| Crystal | System | Theory | Remark | log10 of the equilibrium fractional coverage by the intact molecule at 250 °C, ignoring reactions |
|---|---|---|---|---|
| clean copper (111) surface | tetrakis(dimethylamido)hafnium adsorbed on a full inhibitor layer of HCOOH (bound by HCOOH → CHO2* + ½ H2; 6.7 per nm²), 1.48 nm² surface unit cell, gas-phase pressure of 10 Pa | transition-state theory on optB88-vdW//r²SCAN+rVV10 | not checked against measurements; with estimated vibrations | -8.2 |
| clean amorphous Al2O3 | bis(ethylcyclopentadienyl)ruthenium adsorbed on a full inhibitor layer of (dimethylamino)trimethylsilane (bound by SiMe3(NMe2) → SiC4H12N* + CH3*; 0.9 per nm²), 1.11 nm² surface unit cell, gas-phase pressure of 10 Pa | transition-state theory on r²SCAN+rVV10 | not checked against measurements; one patch of a glass that a learned potential made; with estimated vibrations | -3.4 |